Calculations on Y2CuAl3 (P3m1) with hybrid DFT (HSE06) yield a calculated band gap Eg of 0.0 eV.

Calculations on rhombohedral Nb₂Mn₃Ge (niobium manganese germanide) (No. 166) with DFT-PBEsol yield a shear sound speed (polycrystalline) of 3.388 km/s and an elastic-constant Debye temperature TD of 475.5 K.

With PBEsol+D3(BJ)+U, we obtain for tetragonal EuZn₂GaSi (europium zinc gallium silicide) (No. 107) a DOS within ~0.2 eV of EF of 0.233 states/eV per atom, a near-EF spin polarization of 3.91 % and a maximum local spin moment of 6.699 Bohr magnetons.

Calculations on Li4AgCl5 (R3m) with evGW0@r²SCAN yield a calculated lowest direct bandgap of 5.508 eV.

Calculations on half-Heusler TaRuSb with PET-OMat-S (machine-learned potential) yield an enthalpy of formation of -0.3 eV per atom.

Calculations on tetragonal Ti-Pd compound TiPd₇ (No. 139) (+2.4% biaxial strain in the (100) plane) with DFT-PBEsol yield a lowest optical phonon frequency at Γ (imaginary shown as negative) of 92.13 cm-1.

With r²SCAN+D3(BJ), we obtain for monoclinic In₂BiSbS₂ (No. 8) a cell volume per atom of 30 Å³ per atom.

With HSE03, we obtain for orthorhombic Pt-Rh-Cd compound PtRh₂Cd (No. 65) (on the lattice of PtRh2Zn) a calculated band gap Eg of 0.0 eV.

With hybrid DFT (HSE06), we obtain for Sr8IrRu3 (Pm-3m) a shear sound speed (polycrystalline) of 1.674 km/s and an elastic-constant Debye temperature TD of 176.8 K.

With hybrid DFT (HSE06), we obtain for Sr2CdO2ClBr (I4mm) a calculated band gap Eg of 2.3 eV.

With HISS, we obtain for tetragonal ordered Ga₀.₂Al₀.₈N (No. 82) an elastic-constant Debye temperature TD of 886.8 K.

Calculations on monoclinic InBPSb (No. 11) with DFT-PBEsol (remark: without LO-TO splitting) yield a highest phonon wavenumber at q = 0 (without LO–TO splitting) of 837 cm-1.